Computed values

Within r2SCAN meta-GGA, intermetallic Sm3Mg4Ga4 (space group Immm) is found to have an enthalpy of formation of -0.5 eV/atom.
intermetallic Fe5Co4 (space group I4/mmm) was studied in r2SCAN meta-GGA, where its enthalpy of formation equals -0.2 eV/atom.
Within r2SCAN meta-GGA, MgNiP (space group Pnma) is found to have an enthalpy of formation of -0.7 eV/atom.
Within r2SCAN meta-GGA, the dysprosium magnesium sulfide Dy4MgS7 (space group Cm) is found to have an enthalpy of formation of -2.3 eV/atom.
ZnCu2SiSe3S (space group Cm) was studied in r2SCAN+rVV10, where its enthalpy of formation equals -0.5 eV/atom.
the cadmium aluminum bismuth telluride CdAlBiTe (space group R3m) was studied in DFT (PBEsol), where its enthalpy of formation equals -0.1 eV/atom.
the potassium gold telluride K3AuTe (space group Cmcm) was studied in r2SCAN meta-GGA, where its enthalpy of formation equals -0.8 eV/atom.
the lutetium tantalum oxide LuTaO4 (space group P2/c) was studied in HSE06 hybrid DFT, where its enthalpy of formation equals -3.4 eV/atom.
PrAsTe (space group Pnma) was studied in r2SCAN meta-GGA, where its enthalpy of formation equals -1.4 eV/atom.
baddeleyite-type NbON (space group P21/c) was studied in rev-vdW-DF2, where its enthalpy of formation equals -1.9 eV/atom.
Cd2P2Se6 (space group R-3) was studied in r2SCAN+rVV10, where its enthalpy of formation equals -0.4 eV/atom.
vacancy-ordered double perovskite Rb2PtCl6 (space group Fm-3m) was studied in HSE06 hybrid DFT, where its enthalpy of formation equals -1.4 eV/atom. Measurements on it find a formation enthalpy of -1245.6 kJ/mol (298 K).
intermetallic La2RhAu (space group P2_1/m) was studied in r2SCAN meta-GGA, where its enthalpy of formation equals -0.9 eV/atom.
Within r2SCAN+rVV10, In4PbBi3 (space group I4/mcm) is found to have an enthalpy of formation of 0.0 eV/atom.
Within DFT (PBEsol), the yttrium germanide Y4Ge3 (space group I-43d) is found to have an enthalpy of formation of -0.9 eV/atom.
Within r2SCAN+D4, CdP2 (space group P-3m1) is found to have an enthalpy of formation of 0.1 eV/atom.